Crystal  System  Theory  Remark  Result
amorphous InGaZnO4 of low density (5.53 g/cm³)  nearest metal to an H on metal at an O vacancy holding two H (charge 0)  r²SCAN ΔSCF  not checked against measurements; a learned potential made the glass; some sites aren't minima in HSE06  average In 3d chemical shift at 6 indium sites from the mean indium binding energy in the defect-free film 0.05 eV; minimum In 3d core-level binding-energy shift over 6 In sites (relative to the In mean in the defect-free film) -0.20 eV; In 3d chemical shift with respect to the average In 3d binding energy in the defect-free film, highest of 6 sites where that atom is indium 0.19 eV; 1σ spread of the In 3d core-level binding-energy shift over 6 sites where that atom is In 0.14 eV
methyl-terminated amorphous SiO2 with residual OH (2.8 Si-CH3 and 1.4 OH per nm²), a model of SiOCH  tricarbonyl(1,3-cyclohexadiene)ruthenium adsorbed on a full inhibitor layer of acetic acid (bound by AcOH + OH* → C2H3O2* + H2O; 0.7 per nm²), slab cell with a surface area of 1.45 nm²  r²SCAN+rVV10  one patch of a glass that a learned potential made; the slab may have a lower form  nearest-neighbor distance from the molecule's H to surface Si 2.84 Å; height of the precursor Ru atom above the topmost heavy atom of the undisturbed layer 0.7 Å; Q_Bader(adsorbate) 0.00 e